Computed values

In₃Ga₃S₃TeSe₂, 2D sheet by DFT-PBE (remark: doubtful: it includes the strain energy of another functional's geometry) → mixing enthalpy ΔH_mix with respect to InGaSSe and InGaSTe in the same 2D structure -2.949 meV per atom